DFT results

DFT (r2SCAN) run on tetragonal MoHf3Sr24O32 in P4/mmm, #123 finished: bulk modulus = 94 GPa
DFT (r2SCAN) run on tetragonal trivanadium heptoxide in I4/mmm, #139 finished: formation energy = -2.53 eV per atom [observed: V3O7 (C2/c): formation enthalpy = -2327.9 kJ/mol (298 K)]
DFT (r2SCAN) run on cubic Co5O8 in F-43m, #216, neutral missing oxygen atom finished: change of the net moment by a vacancy = -0.02 μB
hybrid DFT (HSE06) run on cubic antiperovskite lithium oxychloride finished: calculated least direct gap = 6.44 eV
r²SCAN+rVV10 run on maricite sodium cobalt phosphate finished: bulk modulus = 110 GPa
DFT (r2SCAN) run on monoclinic Ti4Ni15O24 in Cm, #8 finished: density = 5.63 g/cm³, energy above competing phases = 90 meV/atom, cohesive energy = 5.33 eV/atom
r²SCAN+rVV10 run on monoclinic CuBaSiTe3 in Pc, #7 finished: shear modulus = 15 GPa, Young's modulus = 37 GPa
DFT (r2SCAN) run on orthorhombic sodium ditungstate in Cmc21, #36 finished: depth of the self-trapped electron's level = 1.27 eV, electron self-trapping energy = 0.32 eV
DFT (r2SCAN) run on monoclinic BiAgO2 in P21/m, #11 finished: volume = 17.9 Å³ per atom
the study of adsorption in HSE06 (starting from r²SCAN's structures) run on Zr2N in P42/mnm, (110) surface finished: adsorption energy of H by HSE06 = -1.25 eV, adsorption energy of Cl by HSE06 = -3.35 eV, adsorption energy of H less that of Cl by HSE06 = 2.11 eV
DFT (r2SCAN) run on orthorhombic Bi2Sr3O(110) slab in Pbam, #55 finished: work function = 3.66 eV
BEEF-vdW, on RPBE's structures run on tetragonal SnZrY(001) slab in P4/nmm, #129, slab: large finished: adsorption energy of O by BEEF-vdW = -1.239 eV